We ran DFT-HSE06 on the Be(B)-V(N) complex in BN (boron nitride) [F-43m] (charge -1, spin 1/2, about Cs symmetry, nucleus: B with 4 N at 1.54 to 1.57 Å, 2.48 Å from the atom with the most spin, mean of 2 alike) (remark: in a test radical the isotropic part was over 25% off the all-electron value) and found that its principal ¹¹B hyperfine coupling constant of smallest magnitude is 16.1 MHz, its middle ¹¹B hyperfine tensor eigenvalue (ordered by magnitude) is 16.7 MHz, its ¹¹B principal hyperfine component A_zz (largest in magnitude) is 21.8 MHz and its core-polarization contribution to the ¹¹B isotropic hyperfine coupling constant is -1.42 MHz.

When the Al(Si)-B(C) complex in 4H-silicon carbide [P6_3mc] (4H polytype, charge +1, spin 1/2, on the hexagonal site of Si and the quasi-cubic site of C, about Cs symmetry, nucleus: B with 3 Si at 1.93 to 1.96 Å and 1 Al at 2.38 Å, part of the defect and with the most spin) is calculated with DFT-HSE06 (remark: this charge is never the stable one; probably depends on the cell's size; in a test radical the isotropic part was over 25% off the all-electron value), the principal ¹¹B hyperfine coupling constant of smallest magnitude is -7.02 MHz, the middle ¹¹B hyperfine tensor eigenvalue (ordered by magnitude) is -11.9 MHz, the ¹¹B principal hyperfine component A_zz (largest in magnitude) is 31.9 MHz and the core-polarization contribution to the ¹¹B isotropic hyperfine coupling constant is -18.6 MHz.